Relaxed structures from a DFT study of Si on C's site near the interface of nitrided SiO2 on the polar faces of 4H-SiC

They can include metastable forms and reference structures, such as a clean host or a free molecule. Learned potentials proposed many of the starting structures, and made any amorphous part.

A periodic cell (C165H6N26O124Si245, charge +4), relaxed in HSE06:
566
Lattice="10.6704 11.089 0 -11.524 11.089 0 -0.4669 -0.38 26.8402" pbc="T T T"
C -3.527 11.785 0.573
C 7.563 11.788 0.56
C 3.292 7.3 0.743
C -9.492 13.151 0.736
C 1.605 13.151 0.739
C 2.857 18.374 0.709
C -0.225 19.032 0.687
C -0.966 2.936 0.827
C -4.762 6.518 0.78
C 0.201 7.959 0.752
C -1.393 14.028 0.827
C -5.176 17.604 0.772
C 1.216 5.066 0.894
N -2.716 8.789 0.927
N 8.377 8.786 0.913
N -5.686 9.566 0.899
N 5.409 9.566 0.9
N -0.549 10.971 0.937
N 10.547 10.969 0.921
C 0.791 16.145 0.887
N -1.841 5.829 1.046
N -8.642 10.25 0.967
N 2.453 10.249 0.981
N -6.512 12.466 0.954
N 4.584 12.466 0.954
N -4.424 14.695 1.001
N 6.675 14.699 1.003
N -7.327 15.375 1.004
N 3.774 15.372 1.006
N -2.273 16.911 1.036
Si -6.071 7.854 1.3
Si 5.036 7.855 1.309
Si -1.051 9.296 1.342
Si -3.989 10.007 1.279
Si 7.108 10.008 1.268
Si -1.79 12.224 1.333
Si 9.306 12.221 1.322
Si 1.566 19.638 1.341
Si -1.474 20.375 1.307
Si 0.768 3.333 1.441
Si 2.95 5.518 1.449
Si -3.048 7.08 1.425
Si 1.994 8.556 1.375
Si -6.953 10.758 1.381
Si 4.143 10.759 1.384
Si -9.943 11.412 1.372
Si 1.154 11.415 1.381
Si -4.836 12.989 1.369
Si 6.26 12.992 1.367
Si -7.76 13.677 1.379
Si 3.337 13.678 1.382
Si 0.341 14.421 1.445
Si 2.522 16.603 1.444
Si -3.471 18.165 1.421
Si -2.317 4.137 1.454
Si -0.155 6.254 1.509
Si -2.745 15.224 1.452
Si -5.676 15.866 1.453
Si 5.42 15.867 1.461
Si -0.584 17.336 1.478
C -6.101 7.772 3.217
C 5.002 7.773 3.222
C -0.97 9.244 3.249
C -3.963 10.029 3.209
C 7.136 10.029 3.201
C -1.834 12.223 3.239
C 9.262 12.221 3.228
C 1.569 19.584 3.241
C -1.392 20.326 3.223
C 0.751 3.333 3.312
C -2.259 4.088 3.323
C 2.887 5.564 3.318
C -3.115 7.057 3.303
C 1.996 8.501 3.266
C -6.949 10.732 3.269
C 4.149 10.734 3.272
C -9.94 11.466 3.264
C 1.157 11.469 3.274
C -4.806 12.943 3.262
C 6.29 12.945 3.261
C -7.805 13.679 3.277
C 3.292 13.679 3.281
C 0.325 14.421 3.314
C -2.686 15.175 3.32
C -5.661 15.916 3.321
C 5.436 15.916 3.327
C 2.462 16.651 3.314
C -0.54 17.375 3.333
C -3.537 18.145 3.296
C -0.115 6.286 3.356
Si 8.846 10.485 3.847
Si 0.306 1.601 3.886
Si 2.46 3.826 3.917
Si -0.544 4.558 3.935
Si -3.535 5.329 3.933
Si 4.591 6.061 3.91
Si 1.597 6.787 3.921
Si -1.405 7.54 3.922
Si -4.396 8.299 3.869
Si 6.709 8.298 3.862
Si -7.384 9.003 3.867
Si 3.718 9.007 3.872
Si 0.725 9.744 3.889
Si -2.257 10.49 3.863
Si -5.242 11.228 3.887
Si 5.857 11.23 3.883
Si -8.231 11.955 3.893
Si 2.866 11.959 3.901
Si -0.121 12.695 3.897
Si -3.111 13.441 3.9
Si 7.987 13.441 3.893
Si -6.09 14.176 3.902
Si 5.006 14.178 3.906
Si 2.032 14.917 3.921
Si -0.97 15.649 3.929
Si -3.958 16.417 3.925
Si 4.162 17.152 3.914
Si 1.17 17.874 3.911
Si -1.826 18.625 3.907
Si 0.302 20.826 3.874
C 0.309 1.602 5.783
C 2.456 3.828 5.805
C -0.538 4.566 5.819
C -3.53 5.324 5.818
C 4.589 6.06 5.802
C 1.597 6.79 5.814
C -1.401 7.537 5.813
C -4.395 8.283 5.782
C 6.709 8.281 5.772
C -7.378 9 5.779
C 3.724 9.005 5.782
C 0.733 9.74 5.789
C -2.255 10.481 5.773
C 8.847 10.478 5.759
C -5.238 11.225 5.793
C 5.859 11.227 5.791
C -8.225 11.956 5.791
C 2.871 11.962 5.801
C -0.118 12.695 5.795
C -3.103 13.438 5.797
C 7.995 13.439 5.791
C -6.082 14.178 5.796
C 5.014 14.183 5.799
C 2.028 14.922 5.809
C -0.966 15.655 5.814
C -3.954 16.412 5.809
C 4.163 17.15 5.805
C 1.17 17.876 5.804
C -1.825 18.622 5.797
C 0.31 20.822 5.778
Si 0.745 3.327 6.394
Si -2.255 4.081 6.399
Si 2.884 5.556 6.4
Si -0.118 6.303 6.405
Si -3.113 7.052 6.415
Si -6.094 7.782 6.413
Si 5.011 7.783 6.394
Si 2.018 8.518 6.401
Si -0.974 9.261 6.407
Si -3.96 9.997 6.406
Si 7.14 9.996 6.388
Si -6.945 10.723 6.399
Si 4.151 10.731 6.402
Si -9.931 11.455 6.384
Si 1.164 11.461 6.396
Si -1.826 12.199 6.395
Si 9.272 12.197 6.381
Si -4.806 12.946 6.411
Si 6.29 12.952 6.404
Si -7.787 13.679 6.395
Si 3.309 13.691 6.406
Si 0.319 14.423 6.408
Si -2.68 15.17 6.402
Si -5.656 15.909 6.403
Si 5.435 15.912 6.419
Si 2.459 16.65 6.41
Si -0.544 17.389 6.402
Si -3.532 18.136 6.405
Si 1.591 19.596 6.409
Si -1.396 20.342 6.395
C -1.397 1.104 8.274
C 0.747 3.324 8.286
C -2.253 4.087 8.281
C -5.233 4.821 8.318
C 2.887 5.551 8.294
C -0.117 6.308 8.3
C -3.106 7.048 8.315
C -6.091 7.774 8.312
C 5.014 7.776 8.293
C -9.078 8.502 8.314
C 2.021 8.517 8.308
C -0.966 9.264 8.314
C -3.956 9.993 8.311
C 7.14 9.99 8.29
C -6.941 10.719 8.305
C 4.153 10.731 8.315
C -9.924 11.45 8.279
C 1.17 11.454 8.292
C -1.822 12.192 8.284
C -4.803 12.949 8.311
C 6.294 12.958 8.302
C -7.779 13.678 8.283
C 3.317 13.696 8.292
C 0.322 14.423 8.301
C -2.684 15.174 8.285
C -5.655 15.907 8.297
C 2.465 16.648 8.296
C -0.547 17.392 8.286
C -3.529 18.129 8.309
C -1.393 20.341 8.296
Si -0.988 2.839 8.852
Si -3.947 3.598 8.927
Si 1.167 5.067 8.866
Si -1.827 5.806 8.909
Si -4.813 6.547 8.939
Si -7.793 7.273 8.944
Si 3.31 7.283 8.883
Si 0.31 8.033 8.913
Si -2.673 8.771 8.934
Si -5.662 9.488 8.936
Si 5.437 9.494 8.911
Si -8.646 10.22 8.92
Si 2.444 10.238 8.927
Si -11.629 10.971 8.894
Si -0.533 10.987 8.928
Si -3.524 11.716 8.929
Si 7.562 11.714 8.896
Si -6.508 12.443 8.917
Si 4.587 12.469 8.916
Si -9.479 13.167 8.868
Si 1.623 13.17 8.882
Si -1.418 13.926 8.862
Si -4.377 14.679 8.925
Si -7.349 15.398 8.896
Si 3.733 15.419 8.94
Si 0.753 16.183 8.881
Si -2.24 16.889 8.92
Si -5.234 17.629 8.916
Si -0.119 19.102 8.931
Si -3.097 19.855 8.915
C -0.993 2.831 10.725
C -1.426 13.923 10.719
C 0.758 16.193 10.748
C -3.924 3.609 10.838
C 1.166 5.064 10.755
C -1.816 5.807 10.813
C -4.802 6.547 10.843
C 3.314 7.268 10.791
C -2.661 8.779 10.844
C -5.664 9.475 10.844
C 5.427 9.484 10.826
C -8.642 10.202 10.839
C -11.623 10.977 10.807
C -3.52 11.722 10.837
C 7.551 11.712 10.8
C -6.509 12.438 10.819
C 4.59 12.477 10.814
C -9.468 13.155 10.758
C 1.638 13.152 10.756
C -4.372 14.687 10.84
C -7.338 15.391 10.798
C -2.237 16.885 10.83
C -5.236 17.629 10.834
C -0.13 19.097 10.846
C -3.097 19.862 10.817
C -7.796 7.262 10.857
C 0.308 8.038 10.851
C 2.447 10.23 10.888
C -0.521 10.996 10.852
C 3.743 15.42 10.855
Si 0.319 14.426 11.135
Si 0.732 3.297 11.197
Si -1.411 1.114 11.334
Si 2.892 5.522 11.317
Si -2.199 4.081 11.438
Si -0.122 6.291 11.394
Si -3.094 7.048 11.435
Si 5.008 7.755 11.424
Si 2.035 8.475 11.384
Si -3.967 10 11.445
Si 7.135 9.988 11.42
Si -6.934 10.712 11.443
Si 4.179 10.759 11.399
Si -9.9 11.438 11.394
Si -1.807 12.24 11.434
Si -4.809 12.959 11.433
Si 6.295 12.98 11.419
Si -7.778 13.672 11.412
Si -2.642 15.153 11.433
Si -3.512 18.131 11.413
Si -1.39 20.348 11.445
Si -5.212 4.828 11.475
Si -6.095 7.747 11.49
Si -9.094 8.471 11.469
Si -0.97 9.295 11.463
Si 1.17 11.49 11.485
Si 3.298 13.702 11.451
Si -5.647 15.908 11.454
Si 2.437 16.627 11.482
Si -0.53 17.359 11.474
C 0.321 14.425 12.863
C 0.734 3.231 13.02
C 2.867 5.536 13.178
C -1.413 1.111 13.259
C -0.065 6.356 13.3
C -3.07 7.059 13.312
C -3.993 10.009 13.336
C 7.108 9.996 13.315
C -6.956 10.709 13.337
C 4.179 10.788 13.277
C -1.787 12.265 13.348
C -4.828 12.976 13.31
C 6.307 13.008 13.294
C -7.793 13.704 13.329
C -3.519 18.141 13.283
C -2.094 4.098 13.398
C -5.162 4.838 13.391
C -6.111 7.719 13.418
C 4.961 7.726 13.411
C -9.109 8.458 13.354
C -0.997 9.321 13.411
C -9.9 11.429 13.443
C 3.284 13.717 13.365
C -2.615 15.14 13.358
C -5.631 15.934 13.442
C 2.418 16.587 13.423
C -0.541 17.337 13.431
C -1.4 20.381 13.357
Si 0.307 1.562 13.491
C 1.195 11.523 13.51
Si 2.34 3.792 13.741
Si 1.68 6.896 13.656
Si -2.64 2.389 13.917
Si -0.234 4.551 13.895
Si -3.414 5.335 13.94
Si 4.496 5.962 13.922
Si -7.404 8.971 13.928
Si 3.892 9.119 13.889
Si 8.802 10.497 13.918
Si -5.273 11.251 13.941
Si 5.89 11.296 13.924
Si -0.083 12.98 13.906
Si -3.113 13.454 13.936
Si 1.801 14.838 13.88
Si -0.791 15.486 13.895
Si -3.84 16.425 13.928
Si -1.829 18.656 13.946
Si -1.401 7.567 13.964
Si -4.388 8.261 13.976
Si 6.745 8.263 13.959
Si -2.344 10.584 13.96
Si -8.171 11.974 13.971
Si 2.945 12.022 14.012
Si -6.08 14.201 13.996
Si 5.024 14.237 13.998
Si -6.529 5.959 14.063
Si -10.365 9.671 14.051
Si 1.158 17.807 14.082
Si 0.462 10.018 14.232
C 1.334 4.235 15.235
C 0.32 14.405 15.186
N 2.006 7.095 15.326
H 6.694 8.255 15.438
O 3.386 9.288 15.393
O -2.621 2.169 15.541
H -4.345 8.266 15.455
O -7.612 8.941 15.545
O 8.57 10.727 15.537
O -3.565 16.554 15.531
O -3.152 5.403 15.558
O -2.563 10.737 15.596
O -7.911 12.074 15.595
O 3.256 12.078 15.617
O -3.148 13.275 15.57
N -2.024 18.879 15.646
N -1.497 7.613 15.689
N -5.24 11.499 15.681
N 5.908 11.517 15.658
O 4.134 16.752 15.695
O 3.995 5.446 15.773
N 0.697 9.43 15.818
N -6.172 14.177 15.761
N 4.992 14.205 15.753
N 0.32 20.499 15.789
H 1.062 3.418 15.912
N 1.214 17.871 15.853
Si 2.201 5.579 16.106
Si 2.173 8.562 16.19
Si -3.623 11.847 16.212
Si 7.534 11.837 16.178
Si -8.956 8.419 16.293
Si -6.493 12.521 16.295
Si 4.672 12.576 16.294
H 0.301 14.376 16.273
Si -2.528 17.425 16.423
Si -2.147 6.227 16.511
Si -0.553 8.57 16.748
O -1.167 16.54 16.668
Si -1.039 19.868 16.684
Si -6.582 15.486 16.79
Si 4.588 15.585 16.757
O -0.875 5.287 16.984
Si 0.186 17.336 17.172
O -5.512 16.408 17.544
Si 0.526 5.863 17.632
O 0.274 7.475 17.611
O -2.95 6.82 17.745
O 2.674 8.356 17.685
O 7.504 11.946 17.746
O -3.331 17.884 17.713
O -0.401 18.765 17.692
O -4.999 5.189 17.751
O -8.509 8.405 17.817
O -3.649 11.956 17.782
O 3.48 14.982 17.815
O -1.733 20.79 17.804
O -1.19 9.462 17.905
O -6.661 12.573 17.9
O 4.499 12.598 17.898
O -7.632 14.964 17.914
Si -4.68 17.47 18.48
Si -4.279 6.389 18.567
O 0.707 16.729 18.595
O -5.216 7.695 18.707
O 5.946 7.706 18.675
Si 3.536 13.635 18.739
O -0.234 11.675 18.84
Si -7.572 13.582 18.811
O 0.199 0.672 18.853
O -9.069 13.034 18.93
O 2.06 12.986 18.857
O 0.887 5.378 19.104
O 1.965 10.329 19.163
Si 9.974 10.454 19.226
Si 2.446 8.796 19.253
O -9.111 10.397 19.317
O -5.159 10.354 19.305
Si -1.097 10.358 19.257
O 5.966 10.369 19.269
Si -3.931 11.414 19.279
Si 7.17 11.464 19.253
Si -8.682 8.839 19.355
Si 1.256 11.757 19.493
Si -9.871 11.802 19.57
Si 5.503 8.872 19.721
O -2.593 10.641 19.685
O 8.505 10.742 19.746
Si -5.631 8.857 19.764
O -4.131 16.819 19.836
O 3.905 8.777 19.91
O -3.703 5.898 19.982
O 1.42 7.79 20.009
O -7.219 8.79 20.019
Si 0.21 17.441 20.018
O 7.002 12.822 20.093
O -1.429 17.262 20.069
O 0.941 18.91 20.059
O -4.073 12.745 20.165
O 4.108 13.832 20.22
O -1.076 6.421 20.322
Si 0.558 6.424 20.313
O -6.952 13.786 20.259
O -0.394 9.769 20.618
O -0.837 20.911 20.57
Si -2.768 16.572 20.707
O -2.211 3.928 20.799
Si -2.374 5.555 20.838
O -2.642 14.952 20.841
O -4.906 8.498 21.147
O 6.163 8.504 21.129
O 1.065 11.861 21.103
O -10.117 11.942 21.167
Si -3.202 2.731 21.297
Si -3.633 13.77 21.351
O 0.717 16.746 21.387
O 1.112 5.767 21.639
Si 4.671 13.705 21.734
Si -10.922 10.686 21.843
Si -6.441 13.691 21.796
O 6.082 14.497 21.811
Si 0.224 10.671 21.851
O -5.017 14.457 21.863
O 7.57 10.453 22.142
O -3.028 17.223 22.148
O -3.451 10.416 22.161
O -6.121 12.172 22.244
O 5.026 12.183 22.172
O -2.591 5.997 22.353
O -2.487 1.87 22.469
Si -4.467 9.217 22.51
Si 6.583 9.235 22.497
O -2.914 12.936 22.535
O -0.981 11.224 22.744
O -0.61 0.093 22.754
O -9.878 9.926 22.815
O 1.246 9.911 22.848
O 3.561 14.223 22.764
O -7.586 14.265 22.762
Si -2.544 11.434 23.019
Si 8.505 11.453 22.986
Si 0.839 16.848 22.993
Si 1.261 5.842 23.225
O -5.739 9.817 23.29
O 5.304 9.833 23.27
O -3.736 8.146 23.421
O 7.328 8.166 23.398
O 1.377 15.426 23.501
Si -3.813 17.703 23.457
O 1.896 17.973 23.462
Si -3.421 6.589 23.577
O 2.331 6.985 23.566
Si -6.248 11.305 23.605
Si 4.846 11.351 23.55
O 1.818 4.426 23.714
O -4.771 5.719 23.717
O -5.142 16.806 23.675
O -0.544 17.189 23.741
O 3.278 11.351 23.848
O -0.147 6.187 23.89
O -7.806 11.247 23.932
Si 2.731 14.753 24.034
Si 3.187 3.682 24.098
Si -9.106 10.344 24.186
Si 2.044 10.387 24.188
O 8.164 11.119 24.548
O -2.895 11.103 24.578
O -6.561 7.338 24.74
O 4.223 4.681 24.828
O 4.612 7.331 24.758
Si -8.162 7.506 24.812
O -5.387 11.939 24.838
O 5.695 11.969 24.804
O 3.703 15.791 24.796
O -2.892 17.629 24.76
Si -5.871 5.876 24.872
Si 5.311 5.87 24.862
O -2.542 6.548 24.915
Si 3.029 7.587 24.874
O -8.637 9.021 24.953
O 2.636 9.127 24.983
O -10.047 11.234 25.14
O -8.85 13.603 25.09
O 2.207 13.636 25.078
Si -1.418 17.138 25.099
O -0.041 2.203 25.237
Si -1.054 6.07 25.214
O 1.08 11.236 25.154
O -0.482 13.264 25.239
O -2.825 2.362 25.375
O -3.252 13.446 25.382
O -1.165 4.48 25.527
Si -3.912 11.945 25.539
Si 7.163 11.958 25.521
O -1.568 15.566 25.497
Si 1.426 1.664 25.698
Si 0.993 12.756 25.702
Si -1.795 14.005 25.848
Si -1.369 2.913 25.851
O -0.749 18.228 26.136
O -5.031 5.857 26.243
O 2.532 6.764 26.184
O -0.338 7.159 26.213
O -5.379 16.956 26.239
O 2.076 17.779 26.156
H 0.781 4.7 26.644
H 0.363 15.771 26.638
